DFT results

## ordered In₀.₅GaAl₀.₅S₃ in R3, rhombohedral
MACE-MPA-0 (machine-learned potential) results
remark: without LO-TO splitting
highest optical phonon frequency at Γ: 336 1/cm

## gamma-indium(II) selenide in R3m, rhombohedral, +2.25% strain along the [112̄0] axis, no transverse cell relaxation
PBE+D3(BJ) results
remark: without LO-TO splitting
highest optical phonon frequency at Γ: 217 1/cm
observed: unstrained InSe (γ (3R), R3m): highest zone-centre phonon = 225 cm⁻¹ (single crystal, A1 nonpolar mode, Raman scattering)